[HSE06] interstitial O in a-InGaZnO4 at a reduced density of 5.24 g/cm³, at a site where it rests at charge 0 as a peroxide ion, with O bonded to Ga at 1.93 Å, Zn at 2.25 Å, In at 2.48 Å, and O bonded to Zn at 2.11 Å, In at 2.15 Å, Zn at 2.38 Å (remark: a learned potential made the glass; not checked against measurements, and a related check on crystals missed; a single hole may be bound too weakly; one site in one model; a lower form of another sort isn't counted): (0/-) CTL below the CBM = 0.83 eV, (-/2-) CTL below the CBM = 1.50 eV, (0/-) CTL above the VBM = 1.84 eV, (-/2-) CTL above the VBM = 1.16 eV